Calculated properties

Crystal  Space group  System  Theory  Remark  Result
Heusler CrNi₂Al  -  -  PET-OMat-S (machine-learned potential)  doubtful: the cell is unstable against strain in DFT  bulk modulus K 153 GPa
La₂Fe₁₇  R3̄m  -2% biaxial strain in the (0001) plane  r²SCAN  -  magnetization M 2.18 μ_B/atom
CrRePt₆  P4/mmm  -  WC  -  magnetization M 0.52 μ_B/atom
MoCoPt₂  Pmm2  spins up-down-up-down  r²SCAN  -  DOS within ~0.4 eV of EF 0.662 states/eV per atom; maximum local spin moment 2.168 μ_B
Ba₅SnS₆  C2/m  -3% biaxial strain in the (100) plane  PBEsol  -  volume 29.5 A^3/atom
KBaP  F4̄3m  -2.4% biaxial strain in the (110) plane  r²SCAN  -  volume 36.1 A^3/atom
CePt2Al3  P6/mmm  -  SevenNet-0 (machine-learned potential)  -  formation energy from the elements -1.00 eV per atom
FePdSe₄  P2₁/c  -  r²SCAN  -  unit-cell parameter a 6.010 Å; b-axis lattice constant 6.001 Å; c-axis lattice parameter 5.964 Å; theoretical density 7.383 g/cc; mean nearest-neighbour distance 2.414 Å